Simulation summary

crystal; symmetry; system; method; band gap of the bands used, in HSE06 with spin-orbit coupling [eV]
tetragonal Ga2TeSe2; I41md; temperature: 900, bands: hse06, carriers: electrons, doping: 19; r2SCAN's bands fitted to HSE06's (with spin-orbit coupling); 2.33